Calculations on a Ga atom (bonded to 4 O; 3.74 Å from the defect) at an O vacancy (charge 0; the missing O was bonded to 3 Ga; nearest metals Ga at 1.5 Å, Ga at 1.6 Å, Ga at 2.2 Å, Ga at 3.4 Å and Ga at 3.5 Å) in a-Ga2O3 with LAK on r2SCAN geometries (remark: such values missed their lab check; a learned potential made the glass) yield a quadrupole coupling C_Q of ⁷¹Ga of 25.6 MHz.